{"compound": "HfTi3O5", "space_group": "Cm", "method": "r2SCAN+U", "largest atomic moment [μB]": 0.92, "magnetisation [T]": 0.05, "size of the spin polarisation at Fermi level [%]": 20}
{"compound": "spinel CuV2S4", "method": "PBEsol", "magnetic moment [μB per atom]": 0.0}
{"compound": "BaCr2SnS5", "space_group": "P-1", "method": "r2SCAN", "energy above competing phases [meV/atom]": 22}
{"compound": "LiBe4H3(BH4)6", "space_group": "P-4", "system": "(110) surface", "method": "r2SCAN", "surface energy [J/m²]": 0.1}
{"compound": "orthorhombic MgNiFeSnSe4", "space_group": "Pmmm", "method": "r2SCAN+rVV10", "magnetic moment [μB per atom]": 0.1}
{"compound": "CaCoCrWSe6", "space_group": "P1", "method": "r2SCAN", "remark": "the magnetic order is undecided", "largest atomic moment [μB]": 2.98, "magnetisation [T]": 0.01, "size of the spin polarisation at Fermi level [%]": 18, "lead of parallel spins over the best other order [meV per magnetic atom]": -16}
{"compound": "CPN3", "space_group": "Cmcm", "method": "r2SCAN+rVV10", "magnetic moment [μB per atom]": 0.0}
{"compound": "tetragonal Ti7Mn8Sn5", "space_group": "I4/m", "method": "r2SCAN", "largest atomic moment [μB]": 3.54, "magnetisation [T]": 0.59, "size of the spin polarisation at Fermi level [%]": 42}
{"compound": "hexagonal ZrOsSi", "space_group": "P-62m", "system": "(20-21) slab", "method": "r2SCAN", "work function [eV]": 4.2}
{"compound": "monoclinic Ti8C3N2", "space_group": "C2/m", "method": "r2SCAN", "computed band gap [eV]": 0.0}
{"compound": "trigonal Li26AgBi9", "space_group": "P31m", "method": "r2SCAN+rVV10", "formation energy [eV per atom]": -0.6}
{"compound": "Cr2SiOSe4", "space_group": "C2/m", "method": "r2SCAN+rVV10", "computed band gap [eV]": 0.0}